First-principles data

r2SCAN predicts that Si3Ge (P-4m2) with Tl on 6.25% of the Ge sites (7.5×10²⁰ cm⁻³) (ordered alloy, periodic array of neutral dopants, at the undoped r2SCAN lattice, no spin-orbit coupling) (remark: not checked against measurements) has an EC at 0.33 of ΓZ minus E_CBM (undoped host) of 0.189 eV and a change on doping in the energy of the conduction valley at 0.33 of the way from Γ to Z relative to the band edge of 0.011 eV.